Simulation summary

| Formula | System | Theory | Remark | Energy of the transition state relative to the neutral passivated site alone and a hole at the valence edge of 4H-SiC [eV] | Energy of the final state relative to the neutral passivated site alone and a hole at the valence edge of 4H-SiC [eV] |
|---|---|---|---|---|---|
| trivalent silicon defect bonded to three carbon atoms near the interface of SiO₂ on the polar faces of 4H-SiC | 0.8 Å into the 4H-SiC from interface 1, the Si face, (0001), of 4H-SiC against SiO2, total charge +1, reaction: Si-F → bare Si + F in a nearby bond | HSE06 | one path at one site in one model; the bonds that change differ from those named; an end point may not be fully relaxed; not checked against measurements | 1.64 | -0.31 |